Crystal & Space group & System & Method & Nearest-neighbor Al–Al bond length, minimum of 2 distinct values [Å] & Shortest Al-Al distance, higher of its 2 distinct values [Å] \\
\hline
zirconium trialuminide (ZrAl$_{3}$) & #139 & (101)-oriented surface, D023 structure, 15.6 Å slab, relaxed in the 1×1 cell, cut between atomic planes 0.49 Å apart, with Al outermost on both sides, on one of the slab's two faces, for the outermost Al atom & DFT-r2SCAN & 2.567 & 2.81 \\